Simulation summary

1. molybdenum silicide MoSi2 in I4/mmm, tetragonal, self-supporting film (orientation (110), thickness 0.68 nm), 3 atomic layers thick, top surface covered by an ordered nitrogen overlayer at 5.6 atoms nm⁻², T = 300 K, current ∥ [1-1-1]: PBEsol on rescaled r2SCAN geometries (remark: not checked against measurements) conductance per unit width in the ballistic limit 4.00 G₀/nm, Sharvin conductance per unit area 0.457 ×10¹⁵ S/m², ratio of ballistic conductance per cross-sectional area to that of the bulk 2.94, fraction of bulk conductivity at the same constant scattering time 1.90, ballistic conductance normalized to the clean-film value in the same crystallographic direction 0.745
2. H-passivated Si(100)-2×1 surface made up of H–Si–Si–H dimers, band of the twist of CH2 bonded to C and N (3 modes per cell) at the reacting site after the step Si-H* + Hf(NEtMe)4 → Si-Hf(NEtMe)3* + HNEtMe, 1.2 nm² supercell: DFT (PBEsol) (remark: not checked against measurements; the product may have lower forms) IIR per cell (E ⊥ surface) 1.7 km/mol
3. SiO2 with an amorphous structure, reaction Si-O + H2O → Si-OH + H-O of one molecule with one Si-O bond, one site chosen for a low-lying TS, d(Si–O) = 1.63 Å, ∠Si–O–Si = 117°, 4 O on the attacked Si, 2 Si on the leaving O: transition-state theory on r2SCAN+rVV10 (remark: not checked against measurements; a learned potential made the glass; the attacked bond doesn't fully break; no tunnelling or back reaction) log10 prefactor (s⁻¹, incl. ZPE term, 900 °C) 11.5
4. Ru in P63/mmc, hexagonal, interstitial F (F_{i}) diffusion: RPBE on rescaled r2SCAN geometries (remark: not checked against measurements; reaching this path from the most stable site may cost more) migration barrier for 3D diffusion without ZPE correction 0.82 eV, 3D diffusion barrier with r2SCAN zero-point correction 0.79 eV
5. Ir in Fm-3m, cubic, self-supporting film (orientation (100), thickness 0.77 nm), 4 atomic layers thick, top surface covered by an ordered chlorine overlayer at 6.7 atoms nm⁻², T = 300 K, current ∥ [001]: PBEsol + non-self-consistent spin-orbit coupling on rescaled r2SCAN geometries (remark: not checked against measurements) ballistic Landauer conductance per unit width at μ − EF = -0.2 eV 13.3 G₀/nm, ballistic Landauer conductance per unit width at μ − EF = -0.1 eV 13.5 G₀/nm, ballistic Landauer conductance per unit width at μ − EF = +0.1 eV 13.1 G₀/nm, ballistic Landauer conductance per unit width at μ − EF = +0.2 eV 11.6 G₀/nm
6. [TiOCl2(H2O)3] in water, octahedral, S = 0: ωB97M-V/SMD//B3LYP-D4 with 12 explicit outer waters total IAO charge on the outer water molecules 0.23 e
7. Zn(acac) adsorbed on Co(0001), acac: acetylacetonate: RPBE//rev-vdW-DF2 (remark: the same calculation in rev-vdW-DF2 missed its lab check; some starts fell apart, so it may be short-lived) formation energy taking Zn(s), CH4(g), H2O(g) and H2(g) as the reference states 5.55 eV
8. a-Si3N4 (4.3 F nm⁻², 4.3 NH nm⁻²), etch step (*N)2SiF2 + HF(g) + HF(g) → (*N)SiF3 + *NH + HF(g) (HF breaking the Si-N back bond, with a second HF as the proton's relay; once the site has reacted with 1 HF), central Si with r(Si–F) = 1.58, 1.58 Å and r(Si–N) = 1.72, 1.74 Å before reaction, scissile bond 1.72 Å, A_cell = 1.16 nm²: HSE06-D3(BJ)//r2SCAN+rVV10 (remark: one patch of a glass that a learned potential made; one site of one small amorphous model; the surface is metastable, as it has a lower form) theoretical band gap of the thin slab before the reaction step, including surface states 5.04 eV, vacuum-referenced highest occupied eigenvalue of the slab prior to the step -6.97 eV, slab LUMO energy vs. vacuum before the reaction step -1.93 eV
9. gas-phase ligand exchange NbH3Cp2 + SiH3N(CH3)2 → NbH2(N(CH3)2)Cp2 + SiH4: ωB97M-V//ωB97X-D3(BJ) (remark: not checked against measurements) enthalpy of activation at 298 K (singlet pathway, from separated reactants) 150.6 kJ/mol
10. Cu2O(100) with a bridging OH density of 5.6 nm⁻², as a model of the native oxide on Cu, reaction Ru(tmm)(CO)3 → Ru(tmm)(CO)2* + CO (Ru(tmm)(CO)3 = tricarbonyl(trimethylenemethane)ruthenium) at a full inhibitor layer of 3-hexyne (bound by hexyne + H* → C6H11*; 2.8 per nm²), supercell area 1.43 nm², p_gas = 10 Pa: transition-state theory on optB88-vdW//r2SCAN+rVV10 (remark: not checked against measurements; a higher saddle may lie on the way; an unconfirmed saddle; with estimated vibrations) Arrhenius activation energy at 250 °C, relative to the adsorbed state 2.63 eV, log10(k/s⁻¹) from the adsorbed state at 250 °C -12.9, base-10 logarithm of the reverse rate coefficient in s⁻¹ at 250 °C 13.0, log10 of the reaction probability at 250 °C -25.2
11. glassy InGaZnO4, O atom (bonded to 3 In; to 2 In and 1 Zn without the defect; 2.23 Å from the defect) at an O vacancy holding one H (charge +1; as H on metal; the missing O was bonded to 3 In; nearest metals In at 2.0 Å, In at 2.1 Å, In at 2.3 Å, Zn at 3.1 Å and In at 3.1 Å): HSE06 on r2SCAN geometries (remark: such values missed their lab check; a learned potential made the glass) NQCC C_Q for ¹⁷O 5.64 MHz
12. tetragonal (P42/nmc) Hf0.5Zr0.5O2 with Si on 3.12% of the cation sites and uncompensated vacancies on 1.56% of the O sites, stress-free, one quasi-random Zr16Hf15SiO63 cell: r2SCAN+rVV10 mean Bader charge on Si atoms 3.30 e, mean Bader charge on Hf atoms 2.74 e, mean Bader charge on Zr atoms 2.63 e, mean Bader charge on O atoms -1.37 e
13. F + Sr system (two neutral atoms in free space), lowest state found, impact parameter b = 0, vs. Ecm: scalar-relativistic MP2 (remark: not checked against measurements) distance of closest approach at 1000 eV 0.4438 Å, distance of closest approach at 3000 eV 0.2896 Å
14. argutite (GeO2), interstitial B (B_{i}) diffusion, path: the lowest for long-range travel along one line, charge +3: r2SCAN meta-GGA (remark: not checked against measurements) minimum eigenvalue of ΔPij = Pij(saddle) − ⟨Pij(ground state)⟩, averaged over orientations, P being the elastic dipole tensor (positive for expansion) -3.3 eV, ΔP2 (ΔP1 ≤ ΔP2 ≤ ΔP3), principal values of the saddle-point elastic dipole minus the orientation-averaged ground-state dipole, positive = expansive -1.9 eV, max. principal value of the migration dipole tensor, transition state minus orientational average of the ground state (> 0 for expansion) 9.8 eV
15. Ca-Ta co-doped h-BN-like GaN (8.33% Ca, 4.17% Ta of cation sites), constrained to be planar, zero pressure, one Ga42Ca4Ta2N48 SQS: HSE06 on r2SCAN+rVV10 geometries (remark: not checked against measurements) total energy difference with respect to the wurtzite phase 379.8 meV per formula unit
16. gas-phase dissociative ionization e⁻ + CuCp(CNMe) → CuCp⁺ + CNMe + 2 e⁻, CNMe: methyl isocyanide: r2SCAN-D4//ωB97X-D3(BJ) (remark: not checked against measurements) 0 K thermochemical limit for the reaction 10.05 eV
17. aqueous complexation reaction [In(NH2OH)(H2O)5]3+ + NH2OH = [In(NH2OH)2(H2O)4]3+ + H2O, ligand, in any protonation state: hydroxylamine: PBE0-D3(BJ)/SMD//B3LYP-D4 with no outer waters (remark: the same calculation in ωB97M-V/SMD missed its lab check; the method's mean absolute error on like measurements is 8.8 log units) lg K for complex formation at 25 °C 4.7
18. amorphous HfO2 with 6.7 OH per nm², methoxo(methyl)bis(methylcyclopentadienyl)hafnium adsorbed on a full inhibitor layer of trimethoxy(propyl)silane (bound by Si(nPr)(OMe)3 + H* → SiC5H13O2* + CH4O; 2.5 per nm²), less one molecule per cell,, 1.19 nm² cell: r2SCAN+rVV10 (remark: not checked against measurements; one patch of a glass that a learned potential made) molecular adsorption energy (negative if bound) -1.11 eV
19. cubic BAs, point defect Ru_{B}: r2SCAN with HSE06 band edges (remark: less sure for a partly filled d or f shell) (0/+1) CTL above the VBM 1.00 eV, (0/+1) CTL below the CBM 0.83 eV, (-1/0) CTL above the VBM 1.56 eV, (-1/0) CTL below the CBM 0.27 eV
20. 4-layer stack of BN in Ab Bc Ca Ac stacking, stacking listed bottom to top, anions in uppercase: r2SCAN+rVV10 (remark: not checked against measurements) valence-band maximum (VBM) at K vs. vacuum above the slab -5.850 eV, VBM weight on layer 1 from the bottom 100 %, VBM weight on layer 2 from the bottom 0.00 %, VBM weight on layer 3 from the bottom 0.00 %, VBM weight on layer 4 from the bottom 0.00 %, conduction band minimum at M relative to the top vacuum level -1.179 eV
21. hydroxylated monoclinic ZrO2(-111) facet bearing 4.5 bridging OH groups per square nanometer, reaction O-H* + Ru(tmm)(CO)3 → O-Ru(CO)3(tmm·H)* (Ru(tmm)(CO)3 = tricarbonyl(trimethylenemethane)ruthenium) at a full inhibitor layer of 3-hexyne (bound by hexyne + H* → C6H11*; 3.0 per nm²), less one molecule per cell,, 1.33 nm² surface unit cell: r2SCAN+rVV10 (remark: the reference layer relaxed to a lower form) reacting H-C distance at the transition state 1.20 Å, reacting Ru-O distance at the transition state 2.99 Å, reacting O-H distance at the transition state 1.55 Å, reacting Ru-C distance at the transition state 2.62 Å
22. the gas-phase dissociation IrCl3(OH)⁺ → IrCl3⁺ + OH: ωB97M-V//ωB97X-D3(BJ) (remark: not checked against measurements; a ground state's spin is unsure) E_diss at 0 K 2.56 eV
23. surface-bound PH2 on silicon-terminated Mo5Si3(110): rev-vdW-DF2 shortest P-Mo distance (adsorbate P, surface Mo) 2.42 Å, d(P–H) in the adsorbate 1.42 Å
24. gaseous Si(NH2)(OMe)3, name: aminotrimethoxysilane: B2GP-PLYP-D3(BJ)//ωB97X-D3(BJ) (remark: not checked against measurements) ionisation energy (vertical) 9.88 eV, AIE 8.94 eV
25. amorphous indium zinc oxide with an atomic In:Zn ratio of 5:1, O atom (neighbours Zn at 1.95 Å (which has 4 O), In at 2.06 Å (5 O), In at 2.13 Å (6 O)), quenched, defect-free, sample ID 2: LAK ΔSCF on r2SCAN geometries (remark: not checked against measurements; a learned potential made the glass) ΔEB(O 1s) with respect to the pristine-film O average -0.66 eV
26. the reaction BH2Cl* → BH2* + Cl* on Mo(110): RPBE//rev-vdW-DF2 (remark: the saddle has no imaginary mode on a rigid slab) activation energy from the adsorbed reactant 0.21 eV, ETS − E(gas-phase reactant) -1.77 eV
27. gaseous ReO3(NH2)⁻, doublet, anion of: amidotrioxorhenium: ωB97X-D3(BJ) center-to-ligand d_min(Re–O) 1.730 Å, longest centre–ligand distance r_max(Re–O) 1.771 Å, internuclear separation R(Re–N) 1.954 Å, θ_min(N–Re–O) 88 °, maximum N–Re–O valence angle 113 °, θ_min(O–Re–O) 111 °
28. elementary step SiFN(CH3)2* → SiN(CH3)2* + F* on the Si-terminated (011) surface of MnP-type RhSi (axes b < a < c): harmonic transition-state theory on optB88-vdW//rev-vdW-DF2 (remark: the same calculation in rev-vdW-DF2 missed its lab check on barriers) 200 °C forward rate constant, log10(k/s⁻¹) 4.9, 300 °C forward rate constant, log10(k/s⁻¹) 6.5, 400 °C forward rate constant, log10(k/s⁻¹) 7.6, lg(k_rev/s⁻¹) at 300 °C, site-normalised, unit coverages 8.9
29. wurtzite GaN in P63mc, P on N's site next to interstitial H, charge -1, Cs symmetry, local vibrational mode: the highest of 3, mainly a stretch of Ga-H: r2SCAN meta-GGA harmonic wavenumber 1810 cm^-1, harmonic vibrational frequency of the deuterated defect (H → D) 1293 cm^-1
30. clean (2×1)-reconstructed Si0.25Ge0.75(001) under −3.0% epitaxial strain, matched to Si, reaction SiH2Cl2(g) → SiHCl2* + H* (dissociative adsorption) at the two atoms of one dimer (bare Si and bare Si), surface cell area 2.36 nm²: r2SCAN+rVV10 (remark: not checked against measurements; one random arrangement of the alloy) adsorption energy prior to reaction, negative for binding -0.38 eV, energy of reaction, from isolated reactants to product -2.33 eV
31. wet-etch step in which HF(aq) with HCl(aq) cleaves the Si-Si bond of Si(SiH3)(OH)2-SiH3 (cluster model of Si), explicit solvation by 3 extra waters, 1 molar etchant in preassociated form, associative channel: PBE0-D3(BJ)/SMD//B3LYP-D4 (remark: this method missed its lab check; the change with temperature is unreliable) decadic logarithm of the Eyring–Polanyi rate per bond in s⁻¹ at 80 °C with the pre-formed etchant complex at 1 mol dm⁻³ -2.3
32. FE BaTiO3 (tetragonal, P4mm, (001) orientation) between the Ni-terminated faces of two NiAl(001) electrodes shorted together, 17 cation-containing layers, TiO2 facing the electrodes, NiAl of CsCl type strained into registry with the film, atomically abrupt, monodomain: PBEsol on r2SCAN+rVV10 geometries (remark: the same calculation in HSE06 missed its lab check; carriers spilled into the film in r2SCAN+rVV10, so barriers and fields reflect a pinned band edge, not the interface) conduction-band offset from the electrode Fermi level (P away from the interface) 0.04 eV, conduction-band offset from the electrode Fermi level (P toward the interface) -0.27 eV, hole barrier height for polarization directed away from the interface 1.77 eV, p-type Schottky barrier with polarisation pointing towards the interface 2.08 eV